First-principles data

With DFT-r2SCAN, we obtain for BaAlOsO6 (P312) an occupation n_2p per O atom of 5.0 and an occupied O 2p band center relative to the valence band maximum of -3.61 eV.
With DFT-r2SCAN, we obtain for ordered SrIr2Sn1.5Ge0.5 (P-4m2) an occupation n_5d per Ir atom of 8.3, an occupied Ir 5d band center relative to the Fermi level of -2.57 eV, an occupation n_5s per Sn atom of 1.5, an occupied Sn 5s band center relative to the Fermi level of -8.07 eV, an occupation n_5p per Sn atom of 2.8 and an occupied Sn 5p band center relative to the Fermi level of -3.52 eV.
Calculations on Rb2ZnTe2 (Ibam) with r2SCAN+rVV10 yield an occupation n_4p per Rb atom of 6.0, an occupied Rb 4p band center relative to the valence band maximum of -10.95 eV, an occupation n_3d per Zn atom of 10, an occupied Zn 3d band center relative to the valence band maximum of -6.33 eV, an occupation n_5s per Te atom of 1.9 and an occupied Te 5s band center relative to the valence band maximum of -9.84 eV.
Calculations on gadolinium aluminum garnet (Gd3Al5O12) with DFT-r2SCAN yield an occupation n_2p per O atom of 5.1 and an occupied O 2p band center relative to the valence band maximum of -1.97 eV.
Calculations on Cs4Tc6S13 (C2/c) with r2SCAN+rVV10 yield an occupation n_5p per Cs atom of 6.0, an occupied Cs 5p band center relative to the valence band maximum of -8.56 eV, an occupation n_4d per Tc atom of 5.7, an occupied Tc 4d band center relative to the valence band maximum of -3.41 eV, an occupation n_3p per S atom of 4.5 and an occupied S 3p band center relative to the valence band maximum of -3.24 eV.
With DFT-r2SCAN, we obtain for La2Si (C2/m) an occupation n_5d per La atom of 2.2, an occupied La 5d band center relative to the Fermi level of -1.31 eV, an occupation n_4f per La atom of 0.1, an occupied La 4f band center relative to the Fermi level of -1.09 eV, an occupation n_3p per Si atom of 2.9 and an occupied Si 3p band center relative to the Fermi level of -2.13 eV.
Calculations on Hf4AgZn (P4/mmm) with DFT-r2SCAN yield an occupation n_5d per Hf atom of 3.1, an occupied Hf 5d band center relative to the Fermi level of -1.83 eV, an occupation n_4d per Ag atom of 9.7, an occupied Ag 4d band center relative to the Fermi level of -5.53 eV, an occupation n_3d per Zn atom of 9.9 and an occupied Zn 3d band center relative to the Fermi level of -7.47 eV.
Calculations on Cs2TlBiCl6 (P21/c) with r2SCAN+rVV10 yield an occupation n_5p per Cs atom of 6.0, an occupied Cs 5p band center relative to the valence band maximum of -7.48 eV, an occupation n_6s per Tl atom of 1.9, an occupied Tl 6s band center relative to the valence band maximum of -3.68 eV, an occupation n_6p per Tl atom of 0.8 and an occupation n_6s per Bi atom of 2.0.
With DFT-r2SCAN, we obtain for Sc2IrCu (P4/mmm) an occupation n_3d per Sc atom of 1.9, an occupied Sc 3d band center relative to the Fermi level of -2.48 eV, an occupation n_5d per Ir atom of 8.1, an occupied Ir 5d band center relative to the Fermi level of -3.00 eV, an occupation n_3d per Cu atom of 9.7 and an occupied Cu 3d band center relative to the Fermi level of -3.40 eV.
With DFT-r2SCAN, we obtain for CrNi9Ge2 (P4/mmm) an occupation n_4p per Ge atom of 3.1 and an occupied Ge 4p band center relative to the Fermi level of -5.00 eV.
With DFT-r2SCAN, we obtain for Ca3Pd4Sn7 (C2/m) an occupation n_4d per Pd atom of 9.4, an occupied Pd 4d band center relative to the Fermi level of -3.42 eV, an occupation n_5s per Sn atom of 1.5, an occupied Sn 5s band center relative to the Fermi level of -7.35 eV, an occupation n_5p per Sn atom of 2.9 and an occupied Sn 5p band center relative to the Fermi level of -3.03 eV.
With DFT-r2SCAN, we obtain for TaCuAu (P-6m2) an occupation n_5d per Ta atom of 4.2, an occupied Ta 5d band center relative to the Fermi level of -2.81 eV, an occupation n_3d per Cu atom of 9.7, an occupied Cu 3d band center relative to the Fermi level of -3.46 eV, an occupation n_5d per Au atom of 9.5 and an occupied Au 5d band center relative to the Fermi level of -6.03 eV.
With r2SCAN+rVV10, we obtain for CsCl-type thorium monotelluride an occupation n_6d per Th atom of 3.1, an occupied Th 6d band center relative to the Fermi level of -2.64 eV, an occupation n_5f per Th atom of 0.4, an occupied Th 5f band center relative to the Fermi level of -2.27 eV, an occupation n_5s per Te atom of 1.6 and an occupied Te 5s band center relative to the Fermi level of -12.35 eV.
With DFT-r2SCAN, we obtain for Ti4Nb2In3 (C2/m) an occupation n_5p per In atom of 2.5 and an occupied In 5p band center relative to the Fermi level of -2.53 eV.
With r2SCAN+rVV10, we obtain for CaMn2Sb2 (P-3m1) an occupation n_3d per Mn atom of 5.4, an occupied Mn 3d band center relative to the valence band maximum of -3.78 eV, an occupation n_5s per Sb atom of 1.7, an occupied Sb 5s band center relative to the valence band maximum of -9.76 eV, an occupation n_5p per Sb atom of 4.6 and an occupied Sb 5p band center relative to the valence band maximum of -2.78 eV.
With r2SCAN+rVV10, we obtain for ZrTaTe4 (P-3m1) an occupation n_5p per Te atom of 4.3 and an occupied Te 5p band center relative to the Fermi level of -3.08 eV.
Calculations on TiFeIrSn (F-43m) with DFT-r2SCAN yield an occupation n_5s per Sn atom of 1.3, an occupied Sn 5s band center relative to the Fermi level of -9.10 eV, an occupation n_5p per Sn atom of 3.1 and an occupied Sn 5p band center relative to the Fermi level of -4.37 eV.
Calculations on Ti2Te3 (R-3c) with r2SCAN+rVV10 yield an occupation n_3d per Ti atom of 2.9, an occupied Ti 3d band center relative to the Fermi level of -2.10 eV, an occupation n_5s per Te atom of 1.8, an occupied Te 5s band center relative to the Fermi level of -11.62 eV, an occupation n_5p per Te atom of 4.5 and an occupied Te 5p band center relative to the Fermi level of -3.27 eV.
Calculations on Ag4MnTe4 (I-42m) with r2SCAN+rVV10 yield an occupation n_5p per Te atom of 4.7 and an occupied Te 5p band center relative to the Fermi level of -2.55 eV.
With DFT-r2SCAN, we obtain for RbCN3O6 (P2_1/c) an occupation n_2p per O atom of 4.4 and an occupied O 2p band center relative to the valence band maximum of -3.19 eV.
Calculations on manganese(III) arsenate (Pnma) with r2SCAN+U yield an occupation n_3d per Mn atom of 4.9, an occupied Mn 3d band center relative to the valence band maximum of -3.40 eV, an occupation n_4s per As atom of 0.5, an occupied As 4s band center relative to the valence band maximum of -9.16 eV, an occupation n_4p per As atom of 1.2 and an occupied As 4p band center relative to the valence band maximum of -5.39 eV.
Calculations on Sc2NiPd (P4/mmm) with DFT-r2SCAN yield an occupation n_3d per Sc atom of 1.8, an occupied Sc 3d band center relative to the Fermi level of -2.30 eV, an occupation n_3d per Ni atom of 8.9, an occupied Ni 3d band center relative to the Fermi level of -1.94 eV, an occupation n_4d per Pd atom of 9.3 and an occupied Pd 4d band center relative to the Fermi level of -3.95 eV.
Calculations on Fr3RbS2 (P-4m2) with r2SCAN+rVV10 yield an occupation n_4p per Rb atom of 6.0, an occupied Rb 4p band center relative to the valence band maximum of -11.32 eV, an occupation n_3p per S atom of 5.4 and an occupied S 3p band center relative to the valence band maximum of -0.46 eV.
With DFT-r2SCAN, we obtain for ScRuRhGa (Pmmm) an occupation n_4s per Ga atom of 1.1, an occupied Ga 4s band center relative to the Fermi level of -7.13 eV, an occupation n_4p per Ga atom of 2.2 and an occupied Ga 4p band center relative to the Fermi level of -3.16 eV.